Simulation summary

At the detailed balance with unit sticking on RPBE//rev-vdW-DF2 level, adsorbed CO on Ru(0001) (remark: the same calculation in rev-vdW-DF2 missed its lab check on binding energies) shows a log10 of the desorption rate constant in s⁻¹ (200 °C) of -1.2, a log10 of the desorption rate constant in s⁻¹ (300 °C) of 1.7 and a log10 of the desorption rate constant in s⁻¹ (400 °C) of 3.7.
According to transition-state theory on rev-vdW-DF2//r2SCAN+rVV10 (no better than guessing on published processes), the initial uptake of methoxo(methyl)bis(methylcyclopentadienyl)hafnium after the inhibitor (dimethylamino)trimethylsilane (100 Pa; a full layer wherever it stays) on bare W(110) versus amorphous SiO2 with 4.1 OH per nm² (precursor at 10 Pa) (remark: this method missed its lab check on sticking probabilities; first steps on ideal surfaces, not a film's selectivity; one patch of a glass that a learned potential made; the reference surface relaxed to a lower form; the slab has a lower form; this approach missed its lab check on selectivity; uptake on SiO2 is rough; uptake on W(110) is rough) has a log10 of the uptake rate on W(110) over that on SiO2 (150 °C) of 29.1 and a log10 of the uptake rate on W(110) over that on SiO2 (250 °C) of 23.6.
At the rev-vdW-DF2 level, CH3CH(CH3)OH adsorbed on Cu(111) (remark: this method missed its lab check) shows an adsorption energy (negative if bound) of -0.54 eV and a formation energy (against CH4(g), H2O(g) and H2(g)) of 1.59 eV.
According to transition-state theory on r2SCAN+rVV10, the reaction MoF6 → MoF5* + F* (opening one of the surface's Si-N bonds) on NH2/OH/NH-terminated amorphous Si2N2O (1.7, 3.4 and 3.4 groups/nm², respectively) (A = 1.18 nm², P = 10 Pa) (remark: this method missed its lab check on sticking probabilities; a higher saddle may lie on the way; includes a surface proton's move; its edge-sharing tetrahedra may be unusually reactive; one patch of a glass that a learned potential made; the slab has a lower form; with estimated vibrations) has a log10 of the net rate per site in s⁻¹, ignoring competing reactions (150 °C) of -5.3, a log10 of the net rate per site in s⁻¹, ignoring competing reactions (250 °C) of -4.4, a log10 of the net rate per site in s⁻¹, ignoring competing reactions (350 °C) of -4.0 and a log10 of the net rate per site in s⁻¹, ignoring competing reactions (450 °C) of -3.9.
According to a collision-limit estimate on ωB97M-V//PBE0-D3(BJ), the gas-phase reaction Ti(NHtBu)(OMe)3 → Ti(OMe)3 + NHtBu (remark: not checked against measurements) has a log10 of an upper bound on the high-pressure rate constant in s⁻¹ (200 °C) of -12.2, a log10 of an upper bound on the high-pressure rate constant in s⁻¹ (300 °C) of -6.3 and a log10 of an upper bound on the high-pressure rate constant in s⁻¹ (400 °C) of -2.1.
According to r2SCAN ΔSCF, an In atom (neighbours O at 2.03, 2.11, 2.15 and 2.27 Å; H at 1.83 Å; nearest metal Ga at 3.04 Å; 1.83 Å from the defect) at interstitial H (charge -1; as H on metal; nearest metals In at 1.8 Å, In at 2.0 Å, Ga at 2.4 Å, In at 2.9 Å and In at 3.5 Å) in amorphous indium-gallium oxide (3:1 In:Ga) (remark: not checked against measurements; a learned potential made the glass; usually not the lowest form at this charge; includes a lasting rearrangement of the glass; without the cell's charged background, about 0.2 eV higher per unit of positive charge) has a core-level In 3d binding-energy shift (relative to its element's mean in the defect-free film) of 0.12 eV.
At the TASK on r2SCAN geometries level, Tl-doped InGaZnO4 (R3m, 11.1% of Ga sites substituted, 1.4×10²¹ cm⁻³) (crystal with separate Ga and Zn layers, neutral dopants in a periodic supercell, undoped r2SCAN lattice parameters, without SOC) (remark: not checked against measurements) shows a number of free carriers per dopant in the host's bands of 0.00.
According to rev-vdW-DF2, the band of the Si-O stretch of OH bonded to Si (mixed with the bend of OH bonded to Si; motion of the slab's own bonds; one mode per cell) on amorphous SiO2 with 2.1 OSiMe3 and 2.1 OH per nm² (1.5 nm² cell) (remark: not checked against measurements; one small patch, and a learned potential made the glass) has an infrared intensity (per cell, field normal to the surface) of 1.8 km/mol.
According to B2GP-PLYP-D3(BJ)//ωB97X-D3(BJ), gaseous AsHEt (name: ethylhydridoarsenic) has an adiabatic ionization energy of 7.93 eV.
At the LAK on r2SCAN geometries level, an O atom (bonded to 2 Ga and 1 Zn at 1.80 to 1.98 Å) in non-crystalline In–Ga–Zn oxide with [In]:[Ga]:[Zn] = 3:1:2 (sample 1, generated by quenching, no defect introduced) (remark: such values missed their lab check; a learned potential made the glass) shows a quadrupole coupling C_Q of ¹⁷O of -4.69 MHz.
According to ωB97M-V/SMD//B3LYP-D4, the Si–Sn oxidation reaction between HO2⁻ and the SiH3–SnH3 molecular cluster model of SiGeSn in aqueous solution (with 3 extra water molecules treated explicitly, 1 mol L⁻¹ etchant, oxidation via a multistep mechanism) (remark: this method missed its lab check) has an electronic energy of the reactant complex relative to the separated reactants of -20.8 kJ/mol, an electronic energy of the first transition state relative to the separated reactants (Si-O forms) of -24.2 kJ/mol, an electronic energy of the intermediate relative to the separated reactants (adduct) of -35.7 kJ/mol, an electronic energy of the second transition state relative to the separated reactants (Sn-O forms, Si-Sn breaks, O-O breaks and H transfer) of -6.9 kJ/mol and an electronic energy of the product complex relative to the separated reactants of -463.2 kJ/mol.
At the HSE06 ΔSCF on r2SCAN+rVV10 geometries level, a Zr atom (bonded to 4 Cl, and to 3 O of the surface) of intact adsorbed ZrCl4 on hydroxylated α-Al2O3(0001), with 15.3 bridging OH per nm² (coverage 0.73 per nm²) (remark: its lab check passed, but had no case like this; its calibration, in a metal, may not carry over; less sure for a transition metal in a compound) shows a core-level Zr 3d5/2 binding energy (from the vacuum level of the adsorbate-free surface, calibrated to one measured line) of 186.49 eV.
At the r²SCAN level, H interstitial migration in IrSi in Pnma (highest saddle point on the [010] migration path, H adjacent to 2 Ir and 1 Si) shows a Bader charge of H of -0.22 e and a Bader volume of H of 3.3 Å³.
According to r2SCAN+rVV10//rev-vdW-DF2, the reaction CH2C(CH2)NC(CH3)NCCH2* → CH3C(N)NC(CH2)CH2* + CH2C* on Ni-terminated δ-Ni2Si(100) (axes b < a < c) (remark: not checked against measurements) has a reaction energy (each species adsorbed separately) of -0.12 eV.
At the r2SCAN ΔSCF on r2SCAN+rVV10 geometries level, a surface Zr atom (bonded to 6 O, and to Cl of the adsorbate; 1.7 Å below the adsorbate-free surface's top heavy atom) beside reacted HCl (split into Cl (on Zr) and H (on O)) on hydroxyl-covered monoclinic ZrO2(-111) with a bridging OH density of 4.5 × 10¹⁴ cm⁻² (surface coverage 0.75 nm⁻²) (remark: its lab check passed, but had no case like this; its calibration, in a metal, may not carry over; other products may be lower; less sure for a transition metal in a compound) shows a core-level Zr 3d5/2 binding energy (from the vacuum level of the adsorbate-free surface, calibrated to one measured line) of 186.23 eV.
At the PBEsol (partly with r2SCAN force constants) + T-matrix and Boltzmann transport level, interstitial Ta (Ta_i) in cubic BAs in F-43m (defects of charge +1 at 1×10²⁰ cm⁻³, 300 K, single-mode relaxation time approximation, no scattering by free electrons or holes) (remark: the same calculation in r2SCAN missed its lab check on dopants that give free carriers; from a small supercell, whose images affect the defect strongly) shows a phonon frequency (below which 50% of the heat is carried) of 1.1 THz and a phonon mean free path (below which 50% of the heat is carried) of 1500 nm.
According to LAK on r2SCAN geometries, an In atom (neighbours O at 2.06, 2.07, 2.10, 2.16 and 2.21 Å; nearest metal Ga at 2.99 Å; 2.66 Å from the defect) at an O vacancy (charge +1; the missing O was bonded to 2 In, 1 Ga and 1 Zn; nearest metals Zn at 1.7 Å, Ga at 1.9 Å, In at 2.3 Å, In at 2.7 Å and Zn at 3.8 Å) in amorphous InGaZnO4 of low density (5.53 g/cm³) (remark: not checked against measurements; a learned potential made the glass; the isotropic part lacks core polarization; this form is never the stable one in HSE06) has an isotropic ¹¹⁵In hyperfine coupling of -71.3 MHz, a principal ¹¹⁵In hyperfine value (smallest in size) of -63.6 MHz, a principal ¹¹⁵In hyperfine value (middle in size) of -74.5 MHz and a principal ¹¹⁵In hyperfine value (largest in size) of -75.8 MHz.
At the ωB97M-V/C-PCM//B3LYP-D4 with no outer waters level, [Cu(H2O)4]⁺(aq) + C3H6NO2⁻(aq) ⇌ [Cu(C3H6NO2)(H2O)](aq) + 3 H2O (ligand, in any protonation state: L-alaninate) (remark: the same calculation in ωB97M-V/SMD missed its lab check) shows a log10 of the binding constant at 25 °C of 13.1.
According to r2SCAN+rVV10//rev-vdW-DF2, the sublimation of solid BiI3 to gaseous BiI3 (layered R-3 structure, 2 f.u. per primitive cell) (remark: the same calculation in rev-vdW-DF2 missed its lab check on differences between like compounds) has a static sublimation energy (no vibrations) of 150.0 kJ/mol and a sublimation enthalpy at 298 K of 145.1 kJ/mol.
According to transition-state theory on optB88-vdW//r2SCAN+rVV10, the reaction Si-H* + Hf(NMe2)4 → Si-NMe2* + HfH(NMe2)3 (Hf(NMe2)4 = tetrakis(dimethylamido)hafnium) at a full inhibitor layer of butylphosphonic acid (bound by BuPO3H2 + H* → PC4H10O3* + H2; 5.1 per nm²), less one molecule per cell, on H-capped silicon (100)-(2×1) surface, one H on each atom of the dimers (A = 1.18 nm², P = 10 Pa) (remark: not checked against measurements; a structure isn't fully relaxed; a surface atom is drawn up, over an unknown barrier; from a constrained structure, not a true saddle; other bonds change too; with estimated vibrations) has a log10 of the rate constant of the reaction from the adsorbed state in s⁻¹ (250 °C) of -29.7.
At the r2SCAN + dilute-defect thermodynamics level, antisite Si on the vanadium sublattice (Si_V) in VSi2 in P6222 (remark: not checked against measurements) shows an effective (Arrhenius) formation energy at 300 °C (stoichiometric crystal) of 3.48 eV, an effective (Arrhenius) formation energy at 300 °C (0.2 at.% excess Si) of 0.35 eV and an effective (Arrhenius) formation energy at 300 °C (0.2 at.% excess V) of 5.55 eV.
At the r2SCAN+rVV10 level, the reaction [C3H9O3Si]* + Hf(NMe2)4 → NMe2* + [C3H9O3Si]Hf(NMe2)3* (Hf(NMe2)4 = tetrakis(dimethylamido)hafnium) at a full inhibitor layer of trimethoxy(phenyl)silane (bound by SiPh(OMe)3 → SiC9H13O3* + ½ H2; 1.3 per nm²) on clean tungsten (110) surface (in-plane cell area 1.48 nm²) (remark: not checked against measurements) shows a reaction energy (from the separated reactants to the adsorbed products) of -1.42 eV.
At the harmonic transition-state theory on r2SCAN+rVV10//rev-vdW-DF2 level, the reaction MoH* + H* → Mo* + H2* on Si-terminated hexagonal MoSi2(10-11) (remark: the same calculation in rev-vdW-DF2 missed its lab check on barriers; probably too high; only an estimate, as no saddle converged) shows a log10 of the forward rate constant in s⁻¹ (200 °C, per site at unit coverages) of 5.9, a log10 of the forward rate constant in s⁻¹ (300 °C, per site at unit coverages) of 7.9, a log10 of the forward rate constant in s⁻¹ (400 °C, per site at unit coverages) of 9.2 and a log10 of the backward rate constant in s⁻¹ (300 °C, per site at unit coverages) of 13.1.
At the rev-vdW-DF2 level, the decomposition of the SiBr adsorbate to Br and Si adatoms on molybdenum (110) (remark: the saddle is mainly another motion than the bond's breaking) shows a Si-Br distance in the transition state (breaking bond) of 2.32 Å, a magnitude of the transition state's imaginary frequency (rigid slab) of 43 cm-1, a net Bader charge on the adsorbate in the transition state of -0.43 e and a zero-point correction to the forward barrier of -0.01 eV.